DFT results

At the r²SCAN+rVV10 level, CaC12 (space group P6/mmm) shows a wavelength (dip in reflectance) of 400 nm and a reflectance (dip in reflectance) of 15 %.

At the r²SCAN+rVV10 level, Au2 Cs1 K1 Te2 (space group P-3m1, #164) shows a wavelength (dip in reflectance) of 670 nm and a reflectance (dip in reflectance) of 23 %.

According to r²SCAN+rVV10, ordered LaSb0.5P0.5 (space group P4/mmm, #123) has a wavelength (dip in reflectance) of 550 nm and a reflectance (dip in reflectance) of 32 %.

According to DFT-r2SCAN, Ni1 Pt1 Sc1 Zr1 (space group F-43m, #216) has a wavelength (dip in reflectance) of 420 nm and a reflectance (dip in reflectance) of 35 %.